Formula; Space group; Case; Method; Remark; Result
wurtzite GaN with B on 16.7% of the cation sites; -; (0001) film at -1% biaxial strain, one quasi-random Ga40B8N48 cell, uniform polarization reversal through the layered hexagonal structure; LDA; not checked against measurements; "switching barrier 462.3 meV per formula unit; energy of the reversed state relative to the start, with the dopants left in place 3.3 meV per formula unit"
GeOsZr; P-62m, No. 189; r²SCAN geometry; LAK + Boltzmann transport with a constant relaxation time; "the same calculation in r2SCAN missed its lab check on Hall coefficients for a constant mean free path; a component's sign depends on the scattering that is assumed; so anisotropic that a polycrystal's value can lie far from the mean"; "ordinary weak-field Hall coefficient at 295 K (negative if electron-like) (field along a) 0.450 ×10⁻¹⁰ m³/C; ordinary weak-field Hall coefficient at 295 K (negative if electron-like) (field along c) -15.7 ×10⁻¹⁰ m³/C; ordinary weak-field Hall coefficient at 295 K (negative if electron-like) (averaged over directions) -4.95 ×10⁻¹⁰ m³/C"
amorphous InGaZnO4; -; "In atom (bonded to 6 O; 3.96 Å from the defect) at an O vacancy holding two H (charge +2; as one H on metal and a hydroxyl; the missing O was bonded to 1 In, 1 Ga and 1 Zn; nearest metals Zn at 1.9 Å, Ga at 2.0 Å, In at 2.5 Å, Ga at 2.7 Å and Ga at 3.1 Å)"; HSE06 on r2SCAN geometries; "such values missed their lab check, which had only other elements; a learned potential made the glass"; quadrupole coupling C_Q of ¹¹⁵In -103 MHz
Si2H6* → 2 SiH3* on Cu(111); -; -; optB88-vdW//rev-vdW-DF2; "the same calculation in rev-vdW-DF2 missed its lab check; it probably has a faster way to split"; energy of the transition state relative to the gas-phase reactant -0.77 eV
monoclinic HfO2; P21/c; interstitial N next to interstitial N, charge 0, C1 symmetry, local vibrational mode: the only one, mainly a stretch of N-N; r2SCAN; its lab check passed, but had no case like this; isotope shift of the harmonic wavenumber (¹⁵N in place of ¹⁴N at both of the defect's N) -71.3 cm-1
beta-Si3N4; P63/m; Pt on Si's site, charge -3, spin 1/2, about C1 symmetry; r2SCAN on HSE06 geometries; -; "net spin on all the N atoms 0.36 electrons; net spin on all the Pt atoms 0.58 electrons; net spin on all the Si atoms 0.06 electrons"
SiH4 adsorbed on the clean Rh(111) surface; -; coverage 1.01 per nm², reacted: split into SiH (on Rh) and 3 × H (on Rh), 3 Si-H bonds opened; r2SCAN+rVV10; -; "shortest bond from adsorbate Si to surface Rh 2.28 Å; shortest bond from adsorbate H to surface Rh 1.77 Å"
a 3-layer stack of BN in Ab Ca Ab stacking; -; sites lettered from the bottom, anions in capitals; HSE06 on r2SCAN+rVV10 geometries; not checked against measurements; "valence band maximum relative to the vacuum above (at 0.95 of the way from Γ to K) -6.549 eV; share of the valence band maximum on layer 1 from the bottom 13 %; share of the valence band maximum on layer 2 from the bottom 74 %; share of the valence band maximum on layer 3 from the bottom 13 %; conduction band minimum relative to the vacuum above (at M) -0.795 eV; share of the conduction band minimum on layer 1 from the bottom 28 %"
CH3NH adsorbed on Ru/Si-terminated CsCl-type RuSi(110); -; -; rev-vdW-DF2; -; "shortest bond from adsorbate N to surface Si 1.84 Å; shortest bond from adsorbate N to surface Ru 2.27 Å; C-H bond length within the adsorbate 1.10 Å; C-N bond length within the adsorbate 1.48 Å; N-H bond length within the adsorbate 1.02 Å"
H2O* → OH* + H* on O-precovered, Si-terminated tetragonal MoSi2(112) (12.1 O/nm²); -; surface cell area 1.24 nm²; harmonic transition-state theory on r2SCAN+rVV10//rev-vdW-DF2; "the same calculation in rev-vdW-DF2 missed its lab check on clean surfaces' barriers; the surface itself rearranges; the layer rearranges into a higher form than its reference, and a lower one may exist; the layer has a lower arrangement that the search missed; may include a further rebuilding of the surface"; log10 of the backward rate constant in s⁻¹ (300 °C, per site at unit coverages) -3.1
CH3C(CH2)CH3* → CH3C(CH)CH3* + H* on Mo(110); -; -; harmonic transition-state theory on rev-vdW-DF2; this method missed its lab check on barriers; "log10 of the forward rate constant in s⁻¹ (200 °C) 9.0; log10 of the forward rate constant in s⁻¹ (300 °C) 9.8; log10 of the forward rate constant in s⁻¹ (400 °C) 10.3; log10 of the backward rate constant in s⁻¹ (300 °C, per site at unit coverages) 5.3; log10 of the reaction probability per collision from the gas (300 °C) 0.0"
CoSi2; Fm-3m, No. 225; free-standing 0.61 nm thick (111) film, 6 atomic layers thick, terminated on each side by Si 0.77 Å above the next Co plane before relaxation, ordered top-side O adsorption at 8.2×10¹⁴ atoms/cm², [10-1] transport at 300 K, resolved by projection onto atom-centered spheres; r2SCAN; -; share of the ballistic conductance (layer 6 from the top, Si) 6.9 %
Si self-diffusion along the Σ9 (221)[1-10] symmetric tilt grain boundary in diamond-cubic Si; -; defect charge 0; DD-PBE0; "not checked against measurements; not relaxed in its magnetic state"; formation energy of the Si vacancy 3.40 eV
dissociation of CFBr2I⁻ into CFBr2 and I⁻ in the gas phase; -; -; ωB97M-V//ωB97X-D3(BJ); not checked against measurements; dissociation energy at 0 K 0.57 eV
bare Mo(110) versus amorphous SiO2 with 4.1 Si-CH3 per nm²; -; "initial uptake of MoCl5 after the inhibitor (dimethylamino)trimethylsilane (100 Pa; a full layer wherever it stays), p_precursor = 10 Pa"; transition-state theory on r2SCAN+rVV10 (no better than guessing on published processes); "this method missed its lab check on sticking probabilities; first steps on ideal surfaces, not a film's selectivity; one patch of a glass that a learned potential made; the limits are for a further step that takes 1 s or no time; the slab may have a lower form; this approach missed its lab check on selectivity; uptake on Mo(110) may be too high"; "lower limit of log10 of the uptake rate on Mo(110) over that on methylated SiO2 (250 °C) 18.3; lower limit of log10 of the uptake rate on Mo(110) over that on methylated SiO2 (400 °C) 15.4; lower limit of log10 of the uptake rate on Mo(110) over that on methylated SiO2 (550 °C) 13.5; upper limit of log10 of the uptake rate on Mo(110) over that on methylated SiO2 (250 °C) 21.9; upper limit of log10 of the uptake rate on Mo(110) over that on methylated SiO2 (400 °C) 18.2; upper limit of log10 of the uptake rate on Mo(110) over that on methylated SiO2 (550 °C) 15.8"
aqueous cleavage of the Si-C bond of Si(CH2SiH3)(OH)2-CH2SiH3 (a cluster model of SiC or SiCO) by water (helped by H2PO4⁻); -; 3 extra explicit H2O, [etchant] = 1 M, dissociative mechanism; ωB97M-V/SMD//B3LYP-D4; "this method missed its lab check; no saddle was found, so a constrained structure stands in for it"; electronic energy of the second transition state relative to the separated reactants (Si-O forms and 3 H transfers) 68.8 kJ/mol